Simulation summary

Task: estimate the DFT-PBE result for the (010) face of cobalt ditelluride (Pnnm) (thickness t = 18.6 Å).
Answer: electron work function 4.65 eV

Q: What does DFT-PBE give for the (100) face of LiCoAs (lithium cobalt arsenide) (P4/nmm) (thickness t = 3.8 Å)?
A: The electron work function is 4.17 eV.

Task: estimate the DFT-PBEsol result for the (100) surface of TaWMo (Fmm2) (6.4 Å film).
Answer: electron work function 4.12 eV

Task: estimate the DFT-PBEsol result for the (001) face of ferrite (elemental iron) (thickness t = 17.0 Å).
Answer: electron work function 4.01 eV
Experimentally, it has a work function of 4.4 eV ((001) face, approximate value).